r²SCAN+rVV10 predicts that monoclinic TiNbS4 (P2/m, No. 10) has a bulk resistivity times mean free path along the axis where the product is largest of 138 ×10⁻¹⁶ Ω m². r²SCAN+rVV10 gives K2BaUTe4 (P2/m) a net magnetic moment μ of 0.00 Bohr magnetons per atom. r²SCAN+U+rVV10 predicts that cubic Rb2MnGeBr6 (Fm-3m, No. 225) has a ⟨q_Bader⟩(Rb) of 0.88 e, a ⟨q_Bader⟩(Mn) of 1.35 e, a ⟨q_Bader⟩(Ge) of 1.04 e and a ⟨q_Bader⟩(Br) of -0.69 e. r²SCAN+rVV10 gives Rb4Se5S3 (C2/m) a volume of 33.5 Å³ per atom.